DFT results

Q: What does r2SCAN on HSE06 geometries give for zirconium incorporated on the yttrium sublattice adjacent to aluminum incorporated on the yttrium sublattice (Zr_Y–Al_Y) in cubic Y2O3 (charge 0, spin 1/2, on the Y site with 6 O at a mean 2.28 Å and the Y site with 6 O at a mean 2.28 Å, about C1 symmetry, nucleus: Y with 6 O at 2.26 to 2.34 Å, 3.85 Å from the atom with the most spin) (remark: hardly checked against measurements for such a metal; the orbital term is left out, and may be large; the isotropic part lacks core polarization)?
A: The isotropic part of the ⁸⁹Y hyperfine tensor is -18.5 MHz and the Y-89 axial HFCC b (A∥ = a_iso + 2b) is -0.94 MHz.